Calculated properties

HfVSi4 (Amm2), (010) surface, 5.4 Å film; vdW-DF-C09; N(E) within ~0.2 eV of EF 0.709 states/eV per atom
chromium palladium cobalt oxide (CrPd₃Co₂O₆) (C2/m); DFT-PBEsol; V/N 10 Å^3/atom
SnMoS₂Se₂ (P3m1); rVV10; N(E) within ~0.4 eV of EF 0.285 states/eV per atom
tantalum niobium boride (TaNbB₂) (Amm2), (010)-oriented surface, 8.2 Å thick film; DFT-PBEsol; average nearest-neighbor distance 2.073 Å; geometric slab thickness excluding atomic radii 6.400 Å; minimum interatomic distance 1.788 Å
Hf₃Sb₂S₃(101̄0) surface (P6̄2m), 18.8 Å thick film; DFT-PBEsol; work function Φ 4.4 eV
W3MoSSe7 (P3m1), Sb substituting for Se (site 7 of 7), 1 in 28; DFT-r2SCAN (remark: doubtful: the moment doesn't fit the electron count, so bands are partly filled on this k-mesh); calculated maximum bandgap in the neighbourhood of the Fermi energy 0.760 eV; calculated E_LUMO − E_HOMO 0.000 eV
niobium diantimonide(010) surface (C2/m), 5.4 Å thick film; DFT-PBEsol; calculated energy gap 0.0 eV
zirconium tin sulfide (ZrSnS₄) (Imma); DFT (LDA) (remark: doubtful: the gap is so narrow that the bands may be inverted); reciprocal of the direction-averaged inverse hole effective mass 0.582 mₑ
Mg-Sn compound Mg₃Sn (P6₃/mmc); DFT (LDA); N(E) within ~0.4 eV of EF 0.428 states/eV per atom
YScInAlN₄ (Pm); DFT-PBE; calculated energy gap 1.1 eV
cubic Laves phase HfW₂, neutral W vacancy, 24-atom supercell; DFT-PBEsol; N(E) within ~0.4 eV of EF 0.688 states/eV per atom
RuCoNi2PtAl5 (Amm2); DFT-PBEsol (remark: doubtful: it includes the strain energy of another functional's geometry); formation energy from the elements -0.7 eV per atom